At the r2SCAN level, Ag2In in Immm shows an energy of formation of -0.03 eV per atom.
At the PBEsol level, Ti4WCu3 in P4/mmm (remark: without LO-TO splitting) shows a top optical phonon of 288 cm⁻¹.
At the PBEsol level, CaMg2In2N4 in Cm shows a volume of 14.3 Å³ per atom.
According to HSE06, CdTlPSe in R3m has a calculated band gap of 0.27 eV.
According to AM05, YCO in C2/m (on the lattice of LaCO) has a calculated smallest direct gap of 3.717 eV.
According to r2SCANh+SOC, SrAg2SiSTe3 in Cm has a volume of 29.5 Å³ per atom.
According to GAM, ZnSb2S in R3m has a mean electron mass of 0.28 electron masses.
According to PBEsol, Al3PO7 in R3m has a bulk modulus of 178 GPa.
At the HSE06 level, Rh2CuSi in Fm-3m shows an energy of formation of -0.72 eV per atom.
At the LDA (VWN) level, HfTaPd10 in C2/m shows a density of states within about 0.4 eV of the Fermi level of 0.541 states/eV per atom.
At the SevenNet-0 (machine-learned potential) level, W2Si in P-3m1 shows a volume of 15.3 Å³ per atom.
At the PBEsol level, CaLaPdZn in Amm2 shows a density of states within about 0.2 eV of the Fermi level of 0.755 states/eV per atom, a mean Fermi velocity of 3.303 10⁵ m/s, a shear modulus (Hill average) of 16.68 GPa, a Young's modulus (Hill average) of 45.18 GPa, a Drude plasma energy (mean over directions) of 3.203 eV and a resistivity times mean free path, ρλ (mean over directions) of 18.28 10⁻¹⁶ Ω m².
At the PBEsol level, SrLaZnNbO6 in P1 shows an elastic Debye temperature of 428.9 K.
According to HSE06+BSE, Rb3KI4 in Cmmm (biaxial ε∥ = -3%, (001) plane) has a refractive index at 589 nm with excitons of 1.923.
According to LDA, BeAlB in F-43m has a calculated band gap of 0.00 eV.
At the SevenNet-0 (machine-learned potential) level, Cu2Zn3O5 in R3m (constrained to the Cd2Zn3O5 lattice) (remark: without LO-TO splitting) shows a top optical phonon of 381 cm⁻¹.